DFT results

GGA-PBE gives orthorhombic SrFe2As2 (Fmmm) a density of 6.12 g/cm³, an energy above competing phases of -38 meV/atom, a cohesive energy of 4.03 eV/atom and a states at Fermi level of 0.18 per eV per atom. In experiments on SrFe2As2 (ThCr2Si2 type, I4/mmm), the density is 6.098 g/cm³ (single crystal, 250 K, single-crystal x-ray diffraction).
r²SCAN predicts that NaMo3Se3 (P63/m) has a density of 6.08 g/cm³, an energy above competing phases of -55 meV/atom and a cohesive energy of 4.40 eV/atom.
r²SCAN predicts that KRh3Bi2 (P6/mmm) has a density of 9.62 g/cm³, an energy above competing phases of 194 meV/atom, a cohesive energy of 3.68 eV/atom and a states at Fermi level of 0.28 per eV per atom.
GGA-PBE gives GdRu6SnB2 (P4/mmm) a density of 10.32 g/cm³, an energy above competing phases of 157 meV/atom, a cohesive energy of 6.14 eV/atom and a states at Fermi level of 1.04 per eV per atom.
r²SCAN gives UGa2 (P6/mmm) a density of 9.82 g/cm³, an energy above competing phases of -36 meV/atom, a cohesive energy of 4.10 eV/atom and a states at Fermi level of 0.64 per eV per atom. When it is measured, the density is 10.3 g/cm³ (AlB2 type, 298 K, X-ray density, X-ray diffraction).
GGA-PBE predicts that Cs2Zn3Se4 (Ibam) has a density of 4.79 g/cm³, an energy above competing phases of -28 meV/atom and a cohesive energy of 2.62 eV/atom.
GGA-PBE gives BeThN2 (I-42d) (no spin) a density of 9.25 g/cm³ and a cohesive energy of 6.08 eV/atom. As measured, BeThN2 (hexagonal) has a density of 9.464 g/cm³ (X-ray density).
r²SCAN gives ThPtGe (P63/mmc) a density of 12.65 g/cm³, a cohesive energy of 6.36 eV/atom and a states at Fermi level of 0.42 per eV per atom.